Calculated properties

At the WC level, HfCu$_2$In (space group Fm$\bar{3}$m, #225) shows a density of states within about 0.2 eV of the Fermi energy of 0.329 states/eV per atom and an average band velocity magnitude at E$_F$ of 7.193 10⁵ m/s.